Computed values

The band of the bend of NH bonded to two Si (one mode per cell) at the reacting site before the step N-HfCl3* + N2H4 → N-HfCl2(NHNH2)* + HCl (earlier: HfCl4 binds at N-H and loses Cl as HCl) on NH2/NH-terminated β-Si3N4(0001) (6.0 NH2 nm⁻², 6.0 NH nm⁻²) (lateral cell size 1.5 nm²) was studied in r²SCAN+rVV10 (remark: such values missed their lab check in r2SCAN+rVV10), where its harmonic frequency ω equals 1212 1/cm and its harmonic band position after H → D exchange equals 1005 1/cm.
An ordered monolayer of the silanetriol C6H3F5O3Si (O-H* + R-Si(OH)3 → O-Si(OH)2R* + H2O, R = pentafluorophenyl) on 4H-SiC(0001), with one OH on each top Si atom (packing density 3.05 molecules/nm², 1 per supercell) was studied in rev-vdW-DF2 (remark: this kind of calculation missed its lab check; on the hexagonally stacked one of this polytype's two terraces; the silanes aren't cross-linked), where its adlayer thickness from the outermost atom of the uncoated surface to that of the adsorbates, disregarding hydrogen equals 6.1 Å.
Within r²SCAN+rVV10, the band of the O-H stretch of hydrogen-bonded OH bonded to In and Zn (mixed with the O-H stretch of hydrogen-bonded OH bonded to two Zn; one mode per cell) at the reacting site before the step O-H* + O-SiH2(NEt2)* → (O)2SiH2* + HNEt2 (earlier: SiH2(NEt2)2 binds at O-H and loses NEt2 as HNEt2) on a-InGaZnO4 (6.9 OH/nm²) (lateral cell size 1.2 nm²) (remark: one small patch, and a learned potential made the glass) is found to have an average bond length for the stretching mode of 0.970 Å, a longitudinal Cartesian force constant between the bonded atoms of 46.2 eV/Å², a participation of the named motion in the band of 55 % and a HB length (H...O) of 2.05 Å.
Within rev-vdW-DF2//r²SCAN+rVV10, a neutral O atom on As's site in clean (110) surface of InAs (1.57 nm² slab cell) (remark: r2SCAN+rVV10 missed its lab check) is found to have a ΔE_seg from layer 6 to the surface layer, negative when the atom prefers the surface layer of -0.48 eV, a ΔE_seg(L6→L2), negative for favourable segregation of -0.18 eV, an E(layer 3) − E(layer 6) of 0.08 eV and a segregation energy from layer 6 to layer 4, negative if favorable of -0.04 eV.
The reaction Sn* + 4 F* + 3 NH3(g) → Sn vacancy + SnF(NH2)3(g) + 3 HF(g) at a top Sn atom (originally bonded to 5 O and 1 F) on surface-fluorinated rutile-type SnO2(110) with an areal F density of 9.3 nm⁻² (lateral cell area of 1.29 nm²) was studied in HSE06-D3(BJ)//r²SCAN+rVV10 (remark: r2SCAN+rVV10 missed its lab check on which materials etch; sensitive to the slab's thickness), where its ΔE_rxn per atom removed (overall reaction) equals 6.92 eV.
An Al atom (bonded to 4 O at 1.76 to 1.83 Å; 2.7 Å from the defect's centre; 1.7 Å into the amorphous Al2O3 from the interface) at an O vacancy with added N (charge +4; spin moment 1 μB; 0.4 Å into the amorphous Al2O3 from the interface) in a stack of a-Al2O3 on a-InGaZnO4 was studied in PBEsol ΔSCF on HSE06 geometries (remark: atoms' shifts narrowly missed their lab check; one small model of the interface; includes a wider rearrangement of the stack; an unsure alignment; atoms move off their sites; the passivant doesn't stay bonded at the defect; the frozen core made Al's shifts 12% off in test molecules), where its initial-state contribution to the Al 2p core-level shift relative to the same atom without the defect equals 1.88 eV and its final-state contribution to the Al 2p core-level shift relative to the same atom without the defect equals -0.10 eV.
P trapped at a vacancy of Al in OsAl [Pm-3m] (P next to 8 Os and 6 Al, including the vacancy's formation, P taken from PH3 with release of H2, removed Al referred to the pure element) was studied in DFT-r2SCAN (remark: not checked against measurements), where its solution energy E_sol excluding zero-point energy equals 0.39 eV and its dissolution energy including zero-point vibrational energy equals 0.19 eV.
Ni diffusing by the vacancy mechanism in MoC [P-6m2] (on the Mo sublattice, in a pair with one Mo vacancy) was studied in DFT-r2SCAN, where its q_Bader(Ni) at the transition state equals 0.51 e, its magnetic moment of Ni at the transition state equals 0 μ_B, its V_rel (saddle point) equals -1.9 Å3, its nearest nickel-carbon distance at the transition state equals 2.15 Å and its nearest nickel-molybdenum distance at the transition state equals 2.73 Å.